Simulation summary

| formula | space group | case | theory | remark | result |
|---|---|---|---|---|---|
| GdTe2 | P4/nmm, #129 | under uniaxial strain of +2% in the [001] direction, other dimensions fixed | PBEsol | - | DOS spin polarization near EF -81.69 %; maximum local spin moment 6.721 μB; strain energy 3.603 meV/atom; tension-positive uniaxial stress 1.991 GPa |
| La2Ru3CoZn4 | P-4m2, #115 | - | PBEsol | doubtful | DOS spin polarization near EF -28.66 % |
| V2CoNiSi2 | P-4m2, #115 | (001)-plane biaxial strain: +1% | optB88-vdW | doubtful | DOS spin polarization near EF 41.49 % |
| KPrS2 | R-3m, #166 | (0001)-plane biaxial strain: +1.6% | r2SCAN | - | DOS spin polarization near EF 100 %; maximum local spin moment 1.890 μB |
| EuFe5 | P6/mmm, #191 | - | PBEsol | - | DOS spin polarization near EF 59.52 %; maximum local spin moment 6.211 μB |
| Mg2LaSmCu4 | P-6m2, #187 | - | PBEsol | - | DOS spin polarization near EF 65.22 %; maximum local spin moment 5.508 μB |
| MnFe8Pt2Pd | Amm2, #38 | strained +4.5% in shear between [001] and [010] | PBEsol | not the ground state | DOS spin polarization near EF -26.61 %; maximum local spin moment 3.118 μB; strain energy 0.032 meV/atom; shear stress σs 0.011 GPa |
| Cr3Fe | Cmcm, #63 | (001)-plane biaxial strain: -1.6% | r2SCAN | - | DOS spin polarization near EF 38.32 %; maximum local spin moment 2.136 μB; strain energy 120.7 meV/atom; average in-plane stress (tensile positive) -6.971 GPa |
| Cs2VCl5Br | I4mm, #107 | - | MS-B86bl | - | DOS spin polarization near EF 100 %; maximum local spin moment 1.102 μB |
| Ni2Cu4Al | R3m, #160 | (0001)-plane biaxial strain: -2.4% | r2SCAN | doubtful | DOS spin polarization near EF -36.87 % |
| SmCr2Si2 | I4/mmm, #139 | - | PBEsol | doubtful: the run may have ended in a false, metastable or unconverged electronic or spin state | DOS spin polarization near EF 77.42 % |
| Pd2Co3Pt2Ni | I-4m2 | - | BEEF-vdW | - | DOS spin polarization near EF -70.28 %; maximum local spin moment 1.928 μB |
| EuAuZn2Ge | I4mm, #107 | - | PBEsol | - | DOS spin polarization near EF 76.99 %; maximum local spin moment 6.722 μB |
| RbCuGaF6 | P312, #149 | - | rSCAN | - | DOS spin polarization near EF -100 %; maximum local spin moment 0.783 μB |
| Mn2Co3Al | P-3m1 | - | PBEsol | - | DOS spin polarization near EF 76.37 %; maximum local spin moment 2.643 μB |
| Zn3CuO4 | P-43m, #215 | - | LDA | - | DOS spin polarization near EF -69.47 %; maximum local spin moment 0.476 μB |